Calculated properties

a Ge dangling bond (backed by two Si and one Ge) near the interface of SiO2 on relaxed Si0.25Ge0.75(001), 1.4 Å into the Si0.25Ge0.75 from interface 1, total charge 0, reaction: Ge-H → bare Ge + H in a nearby bond; r2SCAN + harmonic transition-state theory (remark: one path at one site in one model; more than one step, with one saddle converged; only H's modes are counted; no tunnelling; the same calculation in HSE06 missed its lab check); kinetic isotope effect on the forward rate, hydrogen over deuterium (at 125 °C) 2.0; kinetic isotope effect on the forward rate, hydrogen over deuterium (at 400 °C) 1.7; kinetic isotope effect on the reverse rate, hydrogen over deuterium (at 125 °C) 1.7; kinetic isotope effect on the reverse rate, hydrogen over deuterium (at 400 °C) 1.5
alpha-cristobalite SiO2 (101) surface carrying 4.9 × 10¹⁴ single silanols/cm², band of the O-H stretch of weakly hydrogen-bonded OH bonded to Si (2 modes per cell) at the reacting site before the step O-HfCl3* + H2O2 → O-HfCl2(OOH)* + HCl (earlier: HfCl4 binds at O-H and loses Cl as HCl), in-plane cell area of 1.6 nm²; HSE06-D3(BJ) (remark: such values missed their lab check in r2SCAN+rVV10); harmonic wavenumber (intensity-weighted mean) 3855 cm-1
6-atom Ta cluster on the Pt(111) surface, best structure from the search, no reaction with the substrate; r2SCAN+rVV10 (remark: this method missed its lab check; a larger cell may hold a lower, longer shape; rests on an intact structure that is metastable against reacting with the surface; the program warned about an electronic state); binding energy per atom against isolated adatoms (positive if bound) -0.48 eV; energy to detach one atom as an isolated adatom -0.46 eV; energy per atom relative to the bulk metal 0.47 eV; binding energy per atom against free atoms (positive if bound) 7.84 eV; energy to split into adsorbed clusters of 4 and 2 atoms 0.13 eV; energy to split into adsorbed clusters of 3 and 3 atoms 0.37 eV
reconstructed amorphous Al2O3 with OH, plus 3.6 HCl per nm², recoil ejection of Cl from the surface, kick along the outward normal to the Cl atom, which has no covalent bonds to the surface and is outermost, 1.11 nm² cell at 0 K, one trajectory after a recoil of 6.957 eV; r2SCAN molecular dynamics (remark: a learned potential made the glass); force pulling the Cl back (at 8.68 fs) 1.12 eV/Å; force pulling the Cl back (at 17.68 fs) 1.35 eV/Å; force pulling the Cl back (at 26.68 fs) 1.30 eV/Å; force pulling the Cl back (at 35.68 fs) 1.21 eV/Å; force pulling the Cl back (at 46.18 fs) 1.15 eV/Å; force pulling the Cl back (at 56.68 fs) 1.00 eV/Å
intermediate in the aqueous oxidation of the Si-Si bond of SiF3-Si(GeH3)3 (a cluster model of SiGe) by HO2⁻, 3 further explicit waters, etchant at 1 mol/L, multistep oxidation; at this point: adduct; ωB97M-V/SMD//B3LYP-D4; Si-Si Wiberg bond order (bond to the leaving group) 0.82; intrinsic atomic orbital charge on the central Si 1.69 e; intrinsic atomic orbital charge on the leaving Si -0.14 e; Si-O Wiberg bond order (new bond) 0.55
amorphous SiOCN containing 11 atomic percent hydrogen (modeled as Si40O40N18C10H14), reaction Si-O + CH3OH → Si-OCH3 + H-O of one molecule with one Si-O bond, one representative site, d(Si–O) = 1.62 Å, ∠Si–O–Si = 130°, attacked Si bound to 2 O + 2 N, leaving O to 2 Si; PBE0-D3(BJ) on r2SCAN+rVV10 geometries (remark: barely checked against measurements; the glass is a bond-switching model; probably about 0.2 eV too low, to judge by coupled cluster on molecules); transition-state energy (relative to the free gas and the empty glass) 2.51 eV; activation barrier (from the molecule's lowest state beside the bond) 2.69 eV
Si2Cl6* → SiCl2SiCl3* + Cl* on Si-terminated IrSi(011) (b < a < c) with 10.2 P nm⁻² preadsorbed, in-plane cell area 1.57 nm²; rev-vdW-DF2 (remark: the saddle has no imaginary mode on a rigid slab; DFT didn't follow the whole path); Si-Cl distance in the transition state (breaking bond) 3.04 Å; net Bader charge on the adsorbate in the transition state -0.14 e; zero-point correction to the forward barrier -0.02 eV
bare Mo(110), N atom (bonded to 2 C and Si) of intact adsorbed SiH2(NMe2)2, coverage 0.89 per nm²; PBEsol ΔSCF on r2SCAN+rVV10 geometries (remark: not checked against measurements); core-level N 1s binding-energy shift (relative to N bonded to 2 C and Si in gaseous SiH2(NMe2)2, after adding the adsorbate-free surface's work function) -0.89 eV
the gas-phase protolysis MoI4 + CH3CH(CH3)OH → Mo(CH3CH(CH3)O)I3 + HI; PBE0-D3(BJ)//ωB97X-D3(BJ) (remark: the same calculation in ωB97M-V missed its lab check on transition metals' reaction enthalpies); reaction enthalpy at 298 K 19.1 kJ/mol
isolated Pd adatom on Ag(111) at an A step (square microfacet); r2SCAN+rVV10; distance to the nearest Ag atom (at the step's foot) 2.66 Å; Bader charge (at the step's foot) -0.21 e; magnitude of its Hirshfeld spin moment (at the step's foot) 0.00 μB
clean GaAs(111)A-(2×2) surface, reaction Ga(C2H5)3(g) → Ga(C2H5)2* + C2H5* (dissociative adsorption; Ga(C2H5)2 goes to the As atom and C2H5 to the Ga atom) at two bonded surface atoms (bare Ga and bare As), A = 1.66 nm² per surface cell; rev-vdW-DF2//r2SCAN+rVV10 (remark: r2SCAN+rVV10 missed its lab check on barriers); activation barrier (from the adsorbed state) 0.16 eV; transition-state energy (relative to the separated reactants) -0.59 eV; reverse barrier 0.61 eV; overall barrier (largest rise from any state to a later one) 0.16 eV
(0001)-oriented β-Si3N4 covered by NH2 and NH species at respective areal densities of 6.0 and 6.0 per nm², etch step (*N)2(*NH)SiF + HCl(g) + NH3(g) → (*N)2SiClF···*NH2 + NH3(g) (HCl adding across the Si-N back bond (to *NH), with NH3 as the proton's relay), simulation cell of 1.50 nm²; transition-state theory on RPBE//r2SCAN+rVV10 (remark: r2SCAN+rVV10 missed its lab check on barriers; a higher saddle may lie on the way; a proton is already shared or passed in the adsorbed state; the saddle covers only a later part of the step); log10 of the rate constant of crossing the barrier in s⁻¹ (from the adsorbed state, 25 °C) -39.6; log10 of the rate constant of crossing the barrier in s⁻¹ (from the adsorbed state, 250 °C) -17.2; log10 of the rate constant of crossing the barrier in s⁻¹ (from the adsorbed state, 600 °C) -5.3
Al3Ir (space group P6_3/mmc, No. 194), free-standing 0.64 nm thick (11-20) film, 3-layer slab at 300 K, current in the [1-100] direction; r2SCAN (remark: not checked against measurements); ballistic conductance per width (Fermi level shifted by -0.2 eV) 4.04 G₀/nm; ballistic conductance per width (Fermi level shifted by -0.1 eV) 4.23 G₀/nm; ballistic conductance per width (Fermi level shifted by +0.1 eV) 4.26 G₀/nm; ballistic conductance per width (Fermi level shifted by +0.2 eV) 3.94 G₀/nm
bare wurtzite ZnO(10-10), etch step Cl2(g) → Cl (on 1 O and 1 Zn) + Cl (on 2 Zn), with the surface's Zn-O formed, and Zn-O parted (Cl2 breaking its Cl-Cl bond), 1.34 nm² cell; transition-state theory on RPBE//r2SCAN+rVV10 (remark: not checked against measurements; a lower path may exist); log10 of the rate constant of crossing the barrier in s⁻¹ (from the adsorbed state, 25 °C) 9.3; log10 of the rate constant of crossing the barrier in s⁻¹ (from the adsorbed state, 250 °C) 10.9; log10 of the rate constant of crossing the barrier in s⁻¹ (from the adsorbed state, 600 °C) 11.8
(111) face of silicon with one CH3 grafted onto each outermost silicon atom, band of the Si-C stretch of CH3 bonded to Si (9 modes per cell), in-plane cell area of 1.2 nm²; r2SCAN+rVV10; harmonic wavenumber (intensity-weighted mean) 680 cm-1; harmonic wavenumber with D in place of H 637 cm-1
w-AlN, B dopant on an Al site complexed with a N interstitial (B_Al–N_i), charge 0, spin 1/2, about Cs symmetry, nucleus: Al with 4 N at 1.88 to 1.91 Å, 4.21 Å from the atom with the most spin, mean of 2 alike; PBEsol on HSE06 geometries (remark: the isotropic part lacks core polarization); isotropic ²⁷Al hyperfine coupling a 7.01 MHz; axial ²⁷Al hyperfine coupling b (A∥ = a + 2b) 0.73 MHz